First-principles data

Within DFT-r2SCAN, LiCu7Ga8O16 (P1) is found to have a magnetic moment of 0.00 μB per atom. Within DFT-r2SCAN, Al$_{7}$CuSr$_{2}$ (P4mm) is found to have a magnetic moment of 0.00 μB per atom. NiAs-type BaO was studied in r²SCAN+rVV10, where its magnetic moment equals 0.00 μB per atom. SnZn$_{4}$Hg$_{4}$Mg$_{7}$S$_{16}$ (I$\bar{4}$) was studied in r²SCANh, where its magnetic moment equals 0.00 μB per atom. Within DFT-r2SCAN, TaTi$_{35}$ (P$\bar{6}$m2) is found to have a magnetic moment of 0.00 μB per atom. Zn$_{2}$SiSe$_{4}$ (I$\bar{4}$2m) was studied in r²SCAN+rVV10, where its magnetic moment equals 0.00 μB per atom. Within DFT-r2SCAN, Ta$_{3}$TiB$_{4}$ (Pmm2) is found to have a magnetic moment of 0.00 μB per atom. MnCo3Ge2 (Pmma) was studied in DFT-r2SCAN, where its magnetic moment equals 0.51 μB per atom.